First-principles data

r²SCAN run on HfZr2TiSi8 (space group Amm2), substitutional Ta on the Zr site (Ta(Zr)), 1 in every 8 substituted finished: substitution energy E_sub = 1.28 eV
HSE run on Sc4PdGa3 (space group P4/mmm), (110) surface, 11.7 Å film finished: theoretical bandgap energy = 0.00 eV